{"formula": "Ca1 P3 Rh4", "sg": "P4/mmm", "xc": "PET-MAD-S 1.6 (machine-learned potential)", "volume [Å3/atom]": 15.0}
{"formula": "Mg1 Pd2 Sn1", "sg": "Fm-3m", "xc": "DFT-PBEsol", "formation enthalpy [eV per atom]": -0.70}
{"formula": "Hf3 P4", "sg": "I-43d", "xc": "LAK", "remark": "doubtful: it includes the strain energy of another functional's geometry", "formation enthalpy [eV per atom]": -0.99}
{"formula": "TiPtNi2", "sg": "Cmcm", "xc": "DFT-PBEsol", "B0 [GPa]": 232}
{"formula": "Au1 C2 Ti4 Zn1", "sg": "P-6m2", "xc": "DFT-HSE06", "volume [Å3/atom]": 13.7}
{"formula": "Ag3 Ti1", "sg": "P63/mmc", "case": "+2% biaxial strain in the (0001) plane", "xc": "MACE-MPA-0 (machine-learned potential)", "remark": "without LO-TO splitting", "highest optical phonon frequency at Γ [1/cm]": 185}
{"formula": "CaSnSeO6", "sg": "P312", "xc": "DFT-PBEsol", "lowest optical phonon frequency at Γ (imaginary shown as negative) [1/cm]": 124.6, "relative permittivity εr (electronic contribution, averaged over directions)": 3.754, "n_avg (long-wavelength limit, mean over directions)": 1.938, "birefringence Δn (ne − no)": -0.206}
{"formula": "Mg3Zn2O5", "sg": "Immm", "xc": "revTPSS", "computed minimum direct band gap [eV]": 3.046}